We ran r2SCAN+rVV10 on Rb<sub>2</sub>S<sub>5</sub>(001) on SnO<sub>2</sub>(110) and found that its work per unit area to separate the interface into two free surfaces is 0.85 J/m², its shortest interatomic distance across the interface is 2.55 Å and its dipole potential step across the interface is -2.90 eV.